First-principles data

formula	theory	Sb-Si bond length in the first product (bond formed by the reaction) [Å]	BO_Mayer(Sb–Si) of the new bond in product 1	Hirshfeld charge of Sb in the first product [e]	new H–N bond length in the second product [Å]	Mayer bond order between the newly bonded H and N atoms in the second product
the gas-phase silylation Sb(N(CH3)2)3 + SiH4 → Sb(N(CH3)2)2(SiH3) + HN(CH3)2	ωB97X-D3(BJ)	2.55	0.99	0.31	1.01	0.98